First-principles data

* nickel-doped tetragonal Hf0.5Zr0.5O2 (space group P42/nmc) with Ni on 6.25% of its cation sites and compensating vacancies on 3.12% of its O sites, stress-free, one quasi-random Hf15Zr15Ni2O62 cell: r²SCAN+rVV10 average QTAIM atomic charge of Ni 1.31 e, average QTAIM atomic charge of Hf 2.73 e, average QTAIM atomic charge of Zr 2.69 e, average QTAIM atomic charge of O -1.35 e
* bare RuAl(110), O atom (in C2CoNO3; bonded to C, and to Ru of the surface) of reacted Co(CO)3(NO) (split into C2CoNO3 (on Al and Ru) and CO (on Ru)), coverage 1.00 per nm²: PBEsol ΔSCF on r²SCAN+rVV10 geometries (remark: not checked against measurements; other products may be lower) O 1s XPS chemical shift referenced to O bonded to C in the free Co(CO)3(NO) molecule after addition of the adsorbate-free surface's work function -4.24 eV
* reaction Cu(dmap)* → Cu(CH3N(CH3)CH2CH(CH2)O)* + H* on Al-terminated θ-CuAl2(001), dmap: 1-dimethylamino-2-propoxide: harmonic transition-state theory on optB88-vdW//rev-vdW-DF2 (remark: the same calculation in rev-vdW-DF2 missed its lab check on barriers) log10 of the forward rate coefficient in s⁻¹ at 200 °C -2.7, log10 of the forward rate coefficient in s⁻¹ at 300 °C 0.0, log10 of the forward rate coefficient in s⁻¹ at 400 °C 2.0, log10 of the reverse reaction rate per site in s⁻¹ at unit coverages and 300 °C 0.1
* Zn- and W-codoped o-ZrO2 (Pca2₁), Zn at 3.12% and W at 3.12% of the cation sublattice, stress-free, one quasi-random Zr30ZnWO64 cell, single domain, axis 1 the long one and 3 along the polarization as counted from fluorite: r²SCAN+rVV10 (remark: not checked against measurements) C11 343 GPa, C22 371 GPa, C33 364 GPa, C23 121 GPa, C13 99 GPa, C12 131 GPa
* Al(CH3)I2 on Mo(110): RPBE//rev-vdW-DF2 (remark: the same calculation in rev-vdW-DF2 missed its lab check on binding energies; a bond is so stretched that an adsorbate may be little more than its pieces; a pose with a barely broken bond is lower; some starts fell apart, so it may be short-lived) free energy of adsorption with harmonic vibrational contributions at 200 °C and 10 Pa -1.33 eV, free energy of adsorption with harmonic vibrational contributions at 300 °C and 10 Pa -1.05 eV, free energy of adsorption with harmonic vibrational contributions at 400 °C and 10 Pa -0.78 eV
* amorphous In-Ga-Zn-O (In:Ga:Zn = 1:1:2), Ga atom (neighbours O at 1.81, 1.84, 1.85 and 1.90 Å; nearest metal Zn at 2.84 Å), defect-free, quenched sample 3: DFT (r2SCAN) (remark: not checked against measurements; a learned potential made the glass) ΔE_B(Ga 1s, initial state) with respect to the pristine-film Ga average 0.31 eV
* w-Al0.67Sc0.33N:Gd with Gd at 8.33% of cation sites, stress-free, one quasi-random Al28Sc16Gd4N48 cell: r²SCAN+rVV10 (remark: this method missed its lab check) ε_∞ perpendicular to c 5.28, ion-clamped dielectric constant parallel to c 5.46
* gas-phase dissociation MeN=CH2 → H2CN + CH3, parent molecule: N-methylmethanimine: B2GP-PLYP-D3(BJ)//ωB97X-D3(BJ) (remark: not checked against measurements) bond cleavage energy at 0 K 3.01 eV
* gas-phase reaction PF2 → PF + F: ωB97M(2)//PBE0-D3(BJ) enthalpy of bond dissociation at 298 K 494.6 kJ mol⁻¹
* amorphous SiO2 with 4.1 OH per nm², C atom (in a molecule with no bond to the surface; bonded to 3 H and Si; one of 6 alike) of intact adsorbed SiMe3(NHSiMe3), coverage 0.69 per nm²: HSE06 ΔSCF on r²SCAN+rVV10 geometries (remark: its lab check passed, but had no case like this; one small patch, and a learned potential made the glass; the surface is metastable, as it has a lower form) E_B(C 1s) (adsorbate-free surface E_vac = 0, calibrated to one experimental line) 289.38 eV
* the gas-phase reaction Mo2Cl8 → 2 MoCl4: rev-vdW-DF2//PBE0-D3(BJ) (remark: not checked against measurements; a ground state's spin is unsure) enthalpy change of dissociation at 298 K 38.0 kJ mol⁻¹
* beta-Si3N4 (space group P63/m), vanadium (V, which isn't a vacancy) on Si's site, net spin 0 μB at charge +1 and 1 μB at charge 0: DFT (r2SCAN) (remark: such barriers missed their lab check, and real ones can be far lower) classical thermal barrier for hole capture from the 1D configuration-coordinate model, starting charge state 0 0.04 eV, Marcus barrier for hole capture in charge state 0 0.04 eV
* amorphous In-Ga-Zn oxide (In:Ga:Zn = 1:1:4), O atom (bonded to 1 Ga and 2 Zn; 2.94 Å from the defect) at an O vacancy (charge 0; the missing O was bonded to 2 Ga and 1 Zn; nearest metals Ga at 1.4 Å, Ga at 1.6 Å, Zn at 1.7 Å, Ga at 3.1 Å and Ga at 3.5 Å): LAK on r²SCAN geometries (remark: such values missed their lab check; a learned potential made the glass; the sign means little, as η is near 1) C_Q(¹⁷O) -3.57 MHz
* an isolated pair of neutral In and Hf atoms, lowest electronic state found, spin-unrestricted: scalar-relativistic r²SCAN spin-squared expectation value ⟨S²⟩ at 1.5 Å 3.77, spin-squared expectation value ⟨S²⟩ at 1.6 Å 3.78, spin-squared expectation value ⟨S²⟩ at 1.8 Å 0.85, spin-squared expectation value ⟨S²⟩ at 2 Å 1.27, spin-squared expectation value ⟨S²⟩ at 2.2 Å 1.15, spin-squared expectation value ⟨S²⟩ at 2.4 Å 4.10
* wurtzite ZnO (space group P63mc), Sn on Zn's site, charge +1, spin 1/2, about C3v symmetry, nucleus: O with 4 Zn at 1.95 to 1.97 Å, 4.99 Å from the atom with the most spin, mean of 3 alike: hybrid DFT (HSE06) (remark: probably depends on the cell's size) ¹⁷O A-tensor eigenvalue of smallest magnitude -11.6 MHz, intermediate-magnitude principal value of the ¹⁷O hyperfine tensor -11.6 MHz, principal component of A(¹⁷O) with the largest absolute value -13.2 MHz, core contribution to the ¹⁷O Fermi contact term 0.18 MHz
* wet-chemical oxidation by aqueous HO2⁻ of the Si-H bond in SiHF2-H, 3 further explicit waters, etchant at 1 mol/L, multistep oxidation: LC-ωPBE-D3(BJ)/SMD//B3LYP-D4 (remark: this method missed its lab check) Gibbs free energy of the reactant complex relative to the separated reactants at 25 °C 21.9 kJ mol⁻¹, relative free energy ΔG of the adduct IM1 at 25 °C (separated reactants taken as zero) -54.5 kJ mol⁻¹, relative free energy at 25 °C of the adduct formed as the second intermediate, with the sum of the isolated reactants set to zero 9.5 kJ mol⁻¹, Gibbs energy of the third transition state relative to the separated reactants (Si-O forms and Si-O breaks, 25 °C) 27.7 kJ/mol, ΔG(separated reactants → adduct IM3) at 25 °C 4.8 kJ mol⁻¹, Gibbs energy ΔG of the 4-fold H-transfer transition state TS4 referenced to the separate reactants at 25 °C 16.6 kJ mol⁻¹